| Crystal | System | Theory | Remark | s-orbital spin population in the atom's PAW sphere [electrons] | p contribution to the atom's net spin in its projector augmented-wave (PAW) sphere [electrons] |
|---|---|---|---|---|---|
| low-density amorphous InGaZnO4 (5.53 g/cm³) | O atom (neighbours Ga at 1.81 Å (which has 4 O), Zn at 1.95 Å (4 O), In at 2.12 Å (4 O); 4.93 Å from the defect) at an O vacancy holding one H (charge 0; as H on metal; the missing O was bonded to 1 In, 1 Ga and 1 Zn; nearest metals Zn at 1.8 Å, In at 2.4 Å, Ga at 2.8 Å, In at 3.2 Å and Zn at 3.4 Å) | HSE06 on r²SCAN geometries | a learned potential made the glass; it may ionize in a larger cell; this form is never the stable one in HSE06 | 0.011 | 0.075 |